Computed values

diamond (carbon), defect pair of N on a lattice site and Sn on a lattice site, charge 0, spin 1/2, about Cs symmetry, nucleus: C with 4 C at 1.53 to 1.55 Å, 2.34 Å from the atom with the most spin, mean of 2 alike by r2SCAN on HSE06 geometries => spin-up minus spin-down electron count in the atom's Voronoi cell 0.034 electrons
dangling bond on a silicon atom with two Si and one O nearest neighbors, in the vicinity of the HfSiO4/Si(001) interface, 0.7 Å into the Si from interface 1, the upper (001) face of Si against HfSiO4, total charge 0, reaction: among the atoms of Si• + HCl, a step that breaks O-Hf and O-H and forms Si-H and Si-Cl by r2SCAN+rVV10 (remark: one path at one site in one model; a more direct path may be much lower; not checked against measurements) => reverse energy barrier 1.25 eV